First-principles data

At the PBEsol (partly with r2SCAN force constants) + T-matrix and Boltzmann transport level, Bi on Si's site in 4H-SiC (P63mc) (4H polytype, hexagonal (h) Si site, charge +1, no free-carrier scattering, 1e20 defects/cm³, averaged over directions) (remark: the same calculation in r2SCAN missed its lab check on dopants that give free carriers; the defect's scattering is probably a little low; from a small supercell, whose images affect the defect strongly) shows a phonon thermal conductivity at 200 K of 168 W/m-K, a phonon thermal conductivity at 400 K of 104 W/m-K and a phonon thermal conductivity at 600 K of 76.5 W/m-K.